Compound  Space group  System  Theory  Remark  Result
WGeO$_4$  Cmmm  -  PET-MAD-S 1.6 (machine-learned potential)  -  bulk modulus 265 GPa
ScAu$_2$FeO$_4$  C2/m  -  SevenNet-0 (machine-learned potential)  -  bulk modulus 133 GPa
TiCo$_6$Sn$_3$Si$_3$  P3m1  -  PET-OMat-S (machine-learned potential)  -  volume 13.9 Å³/atom
tetragonal rutile VO$_2$  -  started as rutile  MS2  doubtful: it includes the strain energy of another functional's geometry  energy relative to the I4/mmm structure -35.00 meV/atom